DFT results

Within r²SCAN+rVV10, the Wulff shape of monoclinic (P21/c) Hf0.5Zr0.5O2 (bare, built from the faces (-101), (-111), (001), (010), (011), (100), (101), (110), (111)) (remark: not checked against measurements) is found to have an area share of the (-111) faces of 45 %, an area share of the (111) faces of 33 %, an area share of the (001) faces of 7 %, an area share of the (100) faces of 3 %, an area share of the (010) faces of 8 % and an area share of the (-101) faces of 1 %.